Computed values

Within vdW-DF-cx, hexagonal La2O3 [P-3m1] (+2% uniaxial strain along [1-100]) is found to have a computed direct gap E_g,dir of 3.944 eV. In the lab, La2O3 (C-form, Ia-3) shows an optical gap of 5.6 eV (film, onset of strong absorption, UV absorption edge).

Within BEEF-vdW, CsCaP [P4/nmm, No. 129] (-1% biaxial strain parallel to (001)) is found to have a computed direct gap E_g,dir of 1.937 eV.

B2NP [P-4m2] (-2% uniaxial strain along [001]) was studied in LDA (VWN), where its computed direct gap E_g,dir equals 0.393 eV.

Within LDA, CsLiZnSe₂ [I4̄m2, No. 119] (at the lattice parameters of CsLiZnS₂) is found to have a computed direct gap E_g,dir of 2.094 eV.

FrScO₂ [I4̄2d, No. 122] was studied in AM05, where its computed direct gap E_g,dir equals 3.322 eV.

CaGeSeO₆ [P312, No. 149] was studied in r2SCAN+rVV10, where its computed direct gap E_g,dir equals 3.831 eV.

zirconium disulfide (ZrS₂) [R3̄m, No. 166] (at 1.5 gigapascals) was studied in TASK, where its computed direct gap E_g,dir equals 2.128 eV.

SrNa6F8 [R-3] (on the lattice of SrAg6F8) was studied in HSE06, where its computed direct gap E_g,dir equals 7.353 eV.